Calculated properties

ordered Ga0.4Al0.6Sb (Cm, #8) (-4.5% biaxial strain parallel to (001)) was studied in PBE, where its first-shell Sb bond distance (max.) equals 2.681 Å and its strain along the (001) plane normal equals 3.529 %. Within PBEsol, BiSb (P2/c, #13) (-0.5% biaxial strain parallel to (001)) is found to have a first-shell Sb bond distance (max.) of 3.508 Å and a strain along the (001) plane normal of 0.046 %. Within PBE+D3(BJ), LaSbN2I2 (Pmm2) (at 4 GPa) is found to have a first-shell Sb bond distance (max.) of 2.191 Å and a volume strain εV of -9.182 %. Within PBEsol, InGa2As2Sb (Imm2, #44) (-2% biaxial strain parallel to (001)) is found to have a first-shell Sb bond distance (max.) of 2.753 Å and a strain along the (001) plane normal of 1.915 %. Within PBEsol, ordered In0.5Ga0.5P0.5Sb0.5 (Pmm2, #25) (-1.2% biaxial strain parallel to (100)) is found to have a first-shell Sb bond distance (max.) of 2.749 Å and a strain along the (100) plane normal of 0.817 %. Within PBE+D3(BJ), SbSeI (Pnma, #62) is found to have a first-shell Sb bond distance (max.) of 3.152 Å. Within PBE, KSbSe2 (P2/c, #13) (+4.5% [001] uniaxial strain) is found to have a first-shell Sb bond distance (max.) of 2.981 Å and an average transverse strain of -1.197 %. Within PBE, Pd2InSb (Pmma, #51) (+1% biaxial strain parallel to (010)) is found to have a first-shell Sb bond distance (max.) of 2.786 Å and a strain along the (010) plane normal of -1.311 %. ordered In0.5Al0.5P0.5Sb0.5 (Pmm2, #25) (+1% biaxial strain parallel to (001)) was studied in PBE, where its first-shell Sb bond distance (max.) equals 2.795 Å and its strain along the (001) plane normal equals -1.033 %. Sb2WO6 (Aea2, #41) (-1% biaxial strain parallel to (010)) was studied in PBEsol, where its first-shell Sb bond distance (max.) equals 2.340 Å and its strain along the (010) plane normal equals 1.572 %. Ga3Al3As5Sb (Cm, #8) (+2% biaxial strain parallel to (001)) was studied in r2SCAN, where its first-shell Sb bond distance (max.) equals 2.644 Å and its strain along the (001) plane normal equals -0.894 %. Within PBEsol, InGa2Sb3 (Imm2, #44) (-2% biaxial strain parallel to (001)) is found to have a first-shell Sb bond distance (max.) of 2.801 Å and a strain along the (001) plane normal of 1.921 %. TaSbO5 (P2/m, #10) (-2.4% biaxial strain parallel to (001)) was studied in PBEsol, where its first-shell Sb bond distance (max.) equals 2.038 Å and its strain along the (001) plane normal equals 1.500 %. Within PBE+D3(BJ), BiSbTe3 (Pmc2_1, #26) is found to have a first-shell Sb bond distance (max.) of 3.252 Å. Al3As2Sb (Cm, #8) (+3% biaxial strain parallel to (001)) was studied in r2SCAN, where its first-shell Sb bond distance (max.) equals 2.682 Å and its strain along the (001) plane normal equals -2.291 %. SbSI (Pnma, #62) (+0.75% [001] uniaxial strain) was studied in PBE+D3(BJ), where its first-shell Sb bond distance (max.) equals 2.686 Å and its average transverse strain equals -0.154 %. Ni2InSb (Pmn2_1, #31) (-1.5% [001] uniaxial strain) was studied in PBEsol, where its first-shell Sb bond distance (max.) equals 2.647 Å and its average transverse strain equals 0.520 %. BiSbSe2I2 (Pmn21) (-1.5% biaxial strain in the (010) plane) was studied in PBE+D3(BJ), where its first-shell Sb bond distance (max.) equals 2.773 Å and its strain along the (010) plane normal equals 1.086 %. Within PBE, Sn5SbAs6 (Cm, #8) (-0.5% biaxial strain parallel to (100)) is found to have a first-shell Sb bond distance (max.) of 2.801 Å and a strain along the (100) plane normal of 0.461 %. ordered In0.75Ga0.25Sb (Cm, #8) (-1.5% biaxial strain parallel to (001)) was studied in PBE, where its first-shell Sb bond distance (max.) equals 2.893 Å and its strain along the (001) plane normal equals 1.302 %. Within r2SCAN, NbSb2 (C2/m, #12) (-1.6% biaxial strain parallel to (010)) is found to have a first-shell Sb bond distance (max.) of 3.032 Å and a strain along the (010) plane normal of 1.276 %. In4SbBi3 (Pmma, #51) was studied in PBE, where its first-shell Sb bond distance (max.) equals 3.077 Å. ordered AlP0.5As0.25Sb0.25 (Pmm2, #25) (8 GPa) was studied in PBEsol, where its first-shell Sb bond distance (max.) equals 2.540 Å and its volume strain εV equals -8.653 %. Within PBEsol, LaTi2SbO6 (Cm, #8) (4 GPa) is found to have a first-shell Sb bond distance (max.) of 2.210 Å and a volume strain εV of -3.099 %. Bi5SbSe4Te5 (Cm) (-1.2% biaxial strain in the (001) plane) was studied in PBE+D3(BJ), where its first-shell Sb bond distance (max.) equals 3.162 Å and its strain along the (001) plane normal equals 1.316 %. Within PBE, InGa3N3Sb (Pmm2, #25) is found to have a first-shell Sb bond distance (max.) of 3.263 Å. Within PBE+D3(BJ), Sb2S3 (C2/m, #12) (+3% biaxial strain parallel to (001)) is found to have a first-shell Sb bond distance (max.) of 2.848 Å and a strain along the (001) plane normal of -3.565 %. Ta3Mn3Sb2 (Pmm2, #25) (-2.4% biaxial strain parallel to (010)) was studied in PBE, where its first-shell Sb bond distance (max.) equals 3.007 Å and its strain along the (010) plane normal equals 1.617 %. Within PBEsol, super-Cmcm InSb (+0.8% [001] uniaxial strain) is found to have a first-shell Sb bond distance (max.) of 3.684 Å and an average transverse strain of -0.129 %. Sb2Se3 (Pnma, #62) (+2% biaxial strain parallel to (100)) was studied in PBE+D3(BJ), where its first-shell Sb bond distance (max.) equals 3.183 Å and its strain along the (100) plane normal equals -1.665 %. In2Ga2PSbAs2 (C2) (at 4 GPa) was studied in PBE, where its first-shell Sb bond distance (max.) equals 2.767 Å and its volume strain εV equals -6.388 %. Ag3In3SnSb (Pm, #6) (+2.4% biaxial strain parallel to (010)) was studied in r2SCAN, where its first-shell Sb bond distance (max.) equals 3.034 Å and its strain along the (010) plane normal equals -3.777 %.